At the r²SCAN level, the indium 3d core state in InGaAs$_2$ (space group I$\bar{4}$2d) (reference: indium, in space group 139) shows a binding energy from the valence band top of 443.99 eV, a binding energy shift of 0.09 eV, an initial state part of the shift of -0.44 eV and a screening part of the shift of 0.53 eV. At the HSE06 level, the zinc 2p3/2 core state in Mg$_3$ZnO$_4$ (space group Cm) shows a binding energy from the valence band top of 1016.14 eV. According to r²SCAN, the indium 3d core state in InGaO$_3$ II (reference: indium, in space group 139) has a binding energy from the valence band top of 442.46 eV, a binding energy shift of -1.44 eV, an initial state part of the shift of -3.21 eV and a screening part of the shift of 1.77 eV. According to r²SCAN, the oxygen 1s core state in In$_2$WO$_4$ (space group P$\bar{3}$m1) (reference: IrO2, in space group 136) has a binding energy from the valence band top of 529.70 eV, a binding energy shift of -0.30 eV, an initial state part of the shift of -1.40 eV and a screening part of the shift of 1.10 eV. At the r²SCAN level, the oxygen 1s core state in crednerite CuMnO$_2$ (reference: IrO2, in space group 136) shows a binding energy from the valence band top of 529.82 eV, a binding energy shift of -0.18 eV, an initial state part of the shift of -0.96 eV and a screening part of the shift of 0.78 eV. According to r²SCAN, the tungsten 4f core state in wolframite-type NiWO$_4$ (reference: tungsten, in space group 229) has a binding energy from the valence band top of 33.29 eV, a binding energy shift of 1.89 eV, an initial state part of the shift of 0.71 eV and a screening part of the shift of 1.19 eV. At the r²SCAN level, the nitrogen 1s core state in Y$_2$(CN$_2$)$_3$ (space group C2/m) (reference: TiN, in space group 225) shows a binding energy from the valence band top of 396.60 eV, a binding energy shift of -0.57 eV, an initial state part of the shift of -2.32 eV and a screening part of the shift of 1.75 eV. According to r²SCAN, the titanium 2p core state in pyrochlore Lu$_2$Ti$_2$O$_7$ (reference: titanium, in space group 194) has a binding energy from the valence band top of 455.43 eV, a binding energy shift of 1.63 eV, an initial state part of the shift of -0.17 eV and a screening part of the shift of 1.80 eV.